Task: estimate the r2SCAN+rVV10 with HSE06 band edges result for interstitial Te in tetragonal AgAl₂CuTe₄ (I4̄2m, #121) (at the chemical potential limit most favorable to the defect).
Answer: midgap formation energy 2.23 eV

Q: What does DFT-HSE06 give for the (100) surface of Al2V4O9 (C2/c) (ending in Al2O3 over O, from the bulk band edges)?
A: The valence band maximum below the vacuum level is 6.9 eV.

Task: estimate the DFT-r2SCAN result for a neutral missing Ag atom in tetragonal silver tetrathioarsenate (Ag₃AsS₄) (I4̄2m, #121) (silver-rich environment, lattice site 4d at (x, y, z) = (0, 0.5, 0.25)).
Answer: formation energy before relaxation 1.17 eV

Q: What does DFT-HSE06 give for tetragonal ordered Cd₀.₅Zn₀.₅S(001) surface (P4̄m2, #115) (outermost layer half a layer of Zn, subsurface S, from the bulk band edges)?
A: The valence band maximum below the vacuum level is 6.3 eV.